Computed values

[Stillinger-Weber (force field)] CdZnS2 in P-4m2, +1% biaxial strain in the (110) plane: cell volume per atom = 22.4 Å^3/atom
[PBEsol] MgPbSSe in R3m: cell volume per atom = 23.4 Å^3/atom
[r2SCAN] MgCo₆Si₄Ge₂ in P3m1, ε_biax = -2% in the (0001) plane: cell volume per atom = 11.6 Å^3/atom
[rVV10] WTe₂ in R3m: cell volume per atom = 27.0 Å^3/atom